Calculated properties

Ni6FeSi (P4/mmm, tetragonal) by r2SCAN -> largest local moment 3.24 μB, J_s 0.85 T, unsigned degree of spin polarisation at E_F 58 %, E(lowest non-FM order) − E(FM) 7 meV per magnetic atom